| Formula | Symmetry | Case | Theory | Result | expt. |
|---|---|---|---|---|---|
| GaCa₃N₃ | #44 | - | r2SCAN meta-GGA | energy of formation -0.9 eV per atom | - |
| Bi₅AgTe₈ | #12 | - | HSE06 hybrid DFT | theoretical least direct gap 0.41 eV | - |
| ZnBeHf₂B | #38 | - | isotropic Eliashberg theory in PBEsol | superconducting temperature by isotropic Eliashberg theory 0.0 K | - |
| Cs₃PO₄ | #44 | - | r2SCAN meta-GGA | density 4.58 g/cm³; cohesive energy 4.42 eV/atom | - |
| InPdLa | #189 | - | r2SCAN meta-GGA | density 8.23 g/cm³; energy above competing phases -45 meV/atom; cohesive energy 4.36 eV/atom; states at Fermi level 0.91 per eV per atom | - |
| MoScN₂ | #194 | - | r2SCAN meta-GGA | density 6.71 g/cm³; energy above competing phases 131 meV/atom; cohesive energy 6.04 eV/atom; states at Fermi level 0.76 per eV per atom | - |
| CsRbBr5Cl | Pmc21 | no spin | r2SCAN+rVV10 | energy of formation -1.1 eV per atom | - |
| Th₂As₃S | #99 | - | phonons alone in PBEsol, at 300 K | mean free path of electrons at 300 K 7.9 nm | - |
| PdSrP | #194 | - | DFT (PBEsol) | resistivity at 300 K of a square wire 8 nm wide 28.2 μΩ cm | - |
| PdBaSbF | #129 | - | r2SCAN+rVV10 | energy of formation -2.1 eV per atom | - |
| NbBiO₄ | #5 | - | r2SCAN meta-GGA | energy of formation -2.2 eV per atom | - |
| Bi₂Te₃ | #12 | temperature: 300 | Boltzmann equation in r2SCAN+rVV10 | mean lattice thermal conductivity in r2SCAN with dispersion forces at 300 K 1.15 W/(m K) | Bi2Te3 (R-3m): thermal conductivity 0.016 W/(cm K), or 1.6 W/(m K) |
| TiYO₃Cl | #129 | - | HSE06 hybrid DFT | theoretical band gap 4.1 eV | - |
| K2AgVS4 | Fddd | - | r2SCAN+rVV10 | density 2.99 g/cm³; energy above competing phases -12 meV/atom; cohesive energy 3.89 eV/atom | - |
| In₄Te₃ | #58 | - | r2SCAN+rVV10 with independent particles and HSE06's gap, at long wavelengths | long-wave birefringence by independent particles 0.401; long-wave refractive index by independent particles 4.04 | - |
| Ca₂Li₂S₃ | #166 | - | r2SCAN+rVV10 | volume 20 Å³ per atom | - |
| CdNa₂SiS₄ | #82 | - | r2SCAN meta-GGA | largest coupling of a longitudinal thickness vibration 5.1 %; largest longitudinal piezoelectric strain coefficient 29.1 pC/N; largest longitudinal piezoelectric stress coefficient 0.47 C/m²; largest transverse coefficient e31,f of a clamped film 0.83 C/m²; largest longitudinal piezoelectric voltage coefficient 310.8 mV m/N; largest harvesting figure e31,f²/ε 8.5 GPa | - |
| CoCs₃Cl₆ | #225 | - | r2SCAN+rVV10 | energy of formation -1.8 eV per atom | - |
| AgLaOF₂ | #62 | - | r2SCAN meta-GGA | density 5.84 g/cm³; cohesive energy 5.16 eV/atom | - |
| Tl2BaF4 | I4/mmm | - | an optimally tuned hybrid with spin-orbit coupling | theoretical band gap 5.7 eV | - |
| ordered In₀.₅Ga₀.₅Br₂ | #52 | - | HSE06 hybrid DFT | theoretical band gap 3.2 eV | - |
| Ir₂Y₇Se₂ | #44 | - | r2SCAN+rVV10 | volume 25 Å³ per atom | - |
| ordered Hg₀.₂Zn₀.₈Te | #44 | temperature: 300, bands: hse06, carriers: electrons, doping: 19 | perturbation theory (r2SCAN) | electronic permittivity, as AMSET was given it 8.7 | - |
| ordered Zr₀.₅Ti₀.₅Al₂ | #166 | - | r2SCAN meta-GGA | net moment 0.0 μB per atom | - |